Computed values

* tetragonal ZnAl₂SnN₄ [I4̄2m]: DFT (r2SCAN) ΔHf -0.8 eV per atom
* Ti2TaSi6 [C222]: rSCAN (remark: doubtful: it includes the strain energy of another functional's geometry) ΔHf -0.5 eV per atom
* Na2Hf2O5 [C2/m]: r2SCAN+D3(BJ)-ATM (remark: doubtful: it includes the strain energy of another functional's geometry) ΔHf -3.0 eV per atom
* rhombohedral CdGa₂Se₂ [R3̄m]: DFT (PBEsol) ΔHf -0.3 eV per atom
* hexagonal BaAgSi [P6₃/mmc]: AM05 ΔHf -0.3 eV per atom
* rhombohedral ordered In₀.₂Ga₀.₄Al₀.₄Sb [R3m]: optB88-vdW (remark: doubtful: it includes the strain energy of another functional's geometry) ΔHf -0.2 eV per atom
* tetragonal TiNi₂Si₂ [I4/mmm]: BLYP ΔHf -0.5 eV per atom
* orthorhombic WMoIrNi [Pmmm]: hybrid DFT (HSE06) ΔHf -0.1 eV per atom
* In4Ga2P5As [P3m1]: r2SCAN+rVV10 (remark: doubtful: it includes the strain energy of another functional's geometry) ΔHf -0.4 eV per atom
* orthorhombic TaWSi₂ [Amm2]: DFT-LDA ΔHf -0.3 eV per atom
* orthorhombic In₂GaAsBi₂ [Imm2]: r2SCAN+D3(BJ) (remark: doubtful: it includes the strain energy of another functional's geometry) ΔHf -0.1 eV per atom
* RbGeO6I [P312]: PBEsol+D3(BJ) ΔHf -1.3 eV per atom
* Mn2SiMoC4 [P3m1]: LAK (remark: doubtful: it includes the strain energy of another functional's geometry) ΔHf 0.3 eV per atom
* cubic NbRhCo₄ [F4̄3m]: hybrid DFT (HSE06) ΔHf -0.2 eV per atom
* Rb3LuBrCl5 [P1]: PET-MAD-S 1.6 (machine-learned potential) ΔHf -2.4 eV per atom
* KRhSe2 [P-3m1]: DFT (r2SCAN) ΔHf -0.9 eV per atom
* In2Al2PAs3 [R3m]: optB86b-vdW (remark: doubtful: it includes the strain energy of another functional's geometry) ΔHf -0.3 eV per atom
* orthorhombic ordered Cd₀.₅Hg₀.₅S₀.₅Te₀.₅ [Pmm2]: TPSS ΔHf -0.3 eV per atom
* hexagonal Ca₃ZnAl₃In₂ [P6̄2m]: optB88-vdW (remark: doubtful: it includes the strain energy of another functional's geometry) ΔHf -0.4 eV per atom
* Pt3STe3Se2 [R3]: optB88-vdW ΔHf -0.3 eV per atom
* TaHf2S2Se4 [P3m1]: PET-OMat-S (machine-learned potential) (remark: doubtful: it includes the strain energy of another functional's geometry) ΔHf -1.2 eV per atom
* rhombohedral Nb₂Ru₃Co [R3̄m]: DFT (PBEsol) ΔHf -0.1 eV per atom
* tetragonal Ba₂VS₂Se₂ [I4/mmm]: hybrid DFT (HSE06) ΔHf -1.7 eV per atom
* orthorhombic Ti₂Ru [Cmcm]: r2SCAN+rVV10 ΔHf -0.6 eV per atom
* orthorhombic AlSbO₄ [Cmcm]: SevenNet-l3i5 (machine-learned potential) ΔHf -1.8 eV per atom
* monoclinic BaAs₂ [P2₁/m]: AM05 ΔHf -0.9 eV per atom
* V4ZnSnC2 [P-6m2]: hybrid DFT (HSE06) ΔHf -0.4 eV per atom
* Sr2CaGaN3 [P4/mmm]: DFT (r2SCAN) ΔHf -0.7 eV per atom
* triclinic CsGeTeS₂ [P1]: WC (remark: doubtful: it includes the strain energy of another functional's geometry) ΔHf -0.6 eV per atom
* NaAg3SnSe4 [P-43m]: DFT-LDA ΔHf -0.1 eV per atom
* cubic ordered PdAl₀.₇₅In₁.₂₅ [P4̄3m]: DFT (PBEsol) ΔHf -0.4 eV per atom
* monoclinic ordered Mg₁.₅Zn₀.₅CuO₃ [Pm]: DFT-LDA (remark: doubtful: it includes the strain energy of another functional's geometry) ΔHf -2.0 eV per atom